Computed values

* m-ZrO2, pair made of Cl replacing O and La replacing Zr, charge +1, spin 1/2, on the O site with 3 Zr at a mean 2.09 Å, about C1 symmetry, nucleus: Zr with 6 O at 2.04 to 2.23 Å and 1 Cl at 2.60 Å, 4.94 Å from the atom with the most spin: hybrid DFT (HSE06) (remark: this charge is never the stable one; the isotropic part is numerically unsure by about 3 MHz; the isotropic part lacks core polarization) ⁹¹Zr principal hyperfine coupling constant of smallest magnitude -5.93 MHz, ⁹¹Zr principal hyperfine coupling constant of intermediate magnitude -6.34 MHz, zirconium-91 principal hyperfine coupling (largest in magnitude) -16.5 MHz